Calculated properties

| Formula | Symmetry | Theory | Transverse speed of sound in a polycrystal [km/s] | Elastic Debye temperature [K] |
|---|---|---|---|---|
| triclinic SnGe2S4O2 | P1 | MACE-MPA-0+D3(BJ) (machine-learned potential) | 2.005 | 240.5 |